With r²SCAN+U, we obtain for TiYO3 (space group P-1) a shear modulus G of 71 GPa and an E-modulus of 183 GPa.

With DFT (r2SCAN), we obtain for Ir2TiHfLi2GeSi (space group R3m) a shear modulus G of 85 GPa and an E-modulus of 219 GPa.

With DFT (r2SCAN), we obtain for Ir3ScB (space group Pm-3m) a shear modulus G of 132 GPa and an E-modulus of 338 GPa.

With DFT (r2SCAN), we obtain for EuBaF4 (space group R-3m) a shear modulus G of 28 GPa and an E-modulus of 74 GPa.

Calculations on NbTiCrO6 (space group P3) with DFT (r2SCAN) yield a shear modulus G of 124 GPa and an E-modulus of 306 GPa.

With r²SCAN+rVV10, we obtain for YSe2S (space group Cmcm) a shear modulus G of 33 GPa and an E-modulus of 84 GPa.

With DFT (r2SCAN), we obtain for Cu2CsSe2 (space group I4/mmm) a shear modulus G of 19 GPa and an E-modulus of 49 GPa.

With r²SCAN+U, we obtain for V2LuLaO6 (space group Pmn21) a shear modulus G of 85 GPa and an E-modulus of 222 GPa.

Calculations on InMg2PSe2 (space group P3m1) with r²SCAN+rVV10 yield a shear modulus G of 21 GPa and an E-modulus of 57 GPa.

Calculations on CuSbTeSe (space group Pnma) with r²SCAN+rVV10 yield a shear modulus G of 22 GPa and an E-modulus of 57 GPa.

Calculations on Sn5TeS4 (space group Pnma) with DFT (r2SCAN) yield a shear modulus G of 15 GPa and an E-modulus of 36 GPa.

With DFT (r2SCAN), we obtain for CsAuSi2Br6 (space group Pa-3) a shear modulus G of 5 GPa and an E-modulus of 12 GPa.